Simulation summary

In5As11O24 [C2] by r2SCAN+rVV10 -> net spin moment 0.0 μ_B/atom
O5SiSn3 [C2, monoclinic] by r2SCAN+rVV10 -> net spin moment 0.0 μ_B/atom
Ge5Nb3 [P21/c, monoclinic] by r2SCAN meta-GGA -> net spin moment 0.0 μ_B/atom
FeInSe3 [P3m1] by r2SCAN+rVV10 -> net spin moment 0.0 μ_B/atom
InO3Sb [Pna21, orthorhombic] by r2SCAN+rVV10 -> net spin moment 0.0 μ_B/atom
MoNbO2 [Pm, monoclinic] by r2SCAN meta-GGA (remark: the magnetic order is undecided) -> net spin moment 0.2 μ_B/atom
B4F2MgO6 [P41212, tetragonal] by r2SCAN+rVV10 -> net spin moment 0.0 μ_B/atom
As4CoNi3Sc [P3m1, trigonal] by r2SCAN+rVV10 (remark: the magnetic order is undecided) -> net spin moment 0.0 μ_B/atom
AlCa3O12TbTi3 [R3, rhombohedral] by B3LYP (remark: 4f moments left out) -> net spin moment 0.0 μ_B/atom
In3MoO6 [Ibca, orthorhombic] by r2SCAN+U -> net spin moment 0.0 μ_B/atom
HfMoO5 [P4/n, tetragonal] by r2SCAN+rVV10 -> net spin moment 0.0 μ_B/atom
Cu2Se [C2/m, monoclinic] by r2SCAN+rVV10 -> net spin moment 0.0 μ_B/atom
Al5Cr3O12 [P321, trigonal] by r2SCAN+U -> net spin moment 0.0 μ_B/atom
CuCoSe2 [I-42d] by r2SCAN+rVV10 -> net spin moment 0.0 μ_B/atom
MnNiO6Ti2 [R3, rhombohedral] by r2SCAN+U -> net spin moment 0.0 μ_B/atom
Ag2As4SiZn3 [I41/a, tetragonal] by r2SCAN+rVV10 -> net spin moment 0.0 μ_B/atom
Cl6FeW [Pmma, orthorhombic] by r2SCAN+U+rVV10 -> net spin moment 0.0 μ_B/atom
CaZnSiP2Te [R3m] by r2SCAN meta-GGA -> net spin moment 0.0 μ_B/atom
Al2VO4 [Imma] by r2SCAN+U -> net spin moment 0.0 μ_B/atom
C4Ga5 [C2, monoclinic] by r2SCAN meta-GGA -> net spin moment 0.0 μ_B/atom
BiVSiO6 [P21/c] by r2SCAN+rVV10 -> net spin moment 0.0 μ_B/atom
Be2O5Zn3 [P21, monoclinic] by r2SCAN meta-GGA -> net spin moment 0.0 μ_B/atom
AlMoZr2 [Fm-3m, cubic] by r2SCAN meta-GGA -> net spin moment 0.0 μ_B/atom
mullite-type Bi2Ga4O9 by r2SCANh -> net spin moment 0.0 μ_B/atom
HfSiW [Pnma, orthorhombic] by r2SCAN meta-GGA -> net spin moment 0.0 μ_B/atom
GaO6SbTi [P321, trigonal] by r2SCAN+rVV10 -> net spin moment 0.0 μ_B/atom
Ti2PN [P63/mmc] by r2SCAN+rVV10 -> net spin moment 0.0 μ_B/atom
Cu2PtTi [P42/mnm, tetragonal] by r2SCAN meta-GGA -> net spin moment 0.0 μ_B/atom
Ga2NbO5 [P-1, triclinic] by r2SCAN meta-GGA -> net spin moment 0.0 μ_B/atom
MnSn4Ti [P6222, hexagonal] by r2SCAN meta-GGA -> net spin moment 0.5 μ_B/atom
Sr3C4Te [C2/m] by r2SCAN+rVV10 -> net spin moment 0.0 μ_B/atom
As28In33S7 [R3, rhombohedral] by r2SCAN+rVV10 -> net spin moment 0.0 μ_B/atom